silicon dioxide (space group No. 33), uniaxial strain ε = +2.4% along [010]
functional: HSE06@PBE
computed band gap: 7.44 eV
measured: unstrained SiO2 (amorphous, fused silica): band gap = 9.0 eV (298 K)

MoZrN2 (space group No. 187), using the HfZrN2 cell parameters
functional: GGA-PBEsol
computed band gap: 0.00 eV

WSnSSe3 (space group P3m1)
functional: PBE+D3(BJ)
computed band gap: 0.00 eV

LaYO3 (space group P3m1), +3% uniaxial strain along [11-20], other dimensions held
functional: HSE06@PBE
computed band gap: 5.81 eV

GeBiSbSe4 (space group No. 119), at a pressure of 1.5 GPa
functional: GGA-PBEsol
computed band gap: 0.00 eV

ζ′-Au5Sn, (0001) in-plane biaxial strain of -2.25%
functional: GGA-PBE
computed band gap: 0.00 eV
measured: unstrained Au5Sn (R32): band gap = 0 eV (a metal, no gap)

tetragonal zirconium oxide
functional: GW (G₀W₀@PBE)
computed band gap: 5.58 eV
measured: band gap = 5.8 eV (tetragonal)

CuAu-ordered InGaP2 (space group P-4m2)
functional: PBE0
computed band gap: 2.42 eV
measured: Ga0.5In0.5P (alloy, F-43m): band gap = 1.9 eV (298 K, direct, random alloy (disordered Ga/In))

RuNiAl2 (space group No. 123), (001) in-plane biaxial strain of -1.6%
functional: GGA-PBEsol
computed band gap: 0.00 eV

Mg2CdZn3O6 (space group No. 156)
functional: HSE06@PBE
computed band gap: 2.83 eV

Ti2Ru3Al3 (space group No. 115), (100) in-plane biaxial strain of +1.6%
functional: rev-vdW-DF2
computed band gap: 0.00 eV

cubic tungstic oxide
functional: GGA-PBEsol
computed band gap: 0.53 eV
measured: WO3 (P21/c): band gap = 2.62 eV

yttrium orthotantalate (space group No. 65)
functional: GW (G₀W₀@PBEsol)
computed band gap: 4.27 eV
measured: YTaO4 (phase not stated): optical gap = 5.0 eV (luminescence excitation spectrum)

GaAlN2 (space group No. 156)
functional: AM05
computed band gap: 2.69 eV

PbZnS2 (space group P-6m2)
functional: HSE06 hybrid DFT
computed band gap: 1.67 eV

AuPdSnBi (space group No. 156)
functional: r2SCAN meta-GGA
computed band gap: 0.00 eV